Compound, Symmetry, Case, Functional, Remark, Migration barrier (within the (100) plane) [eV], Migration barrier (in all three dimensions) [eV], Solution energy at the highest saddle (against bulk Ta) [eV]
TiSi, Pnma, "tantalum interstitial migration, axes b < c < a", r2SCAN, not checked against measurements, 1.75, 1.82, 7.39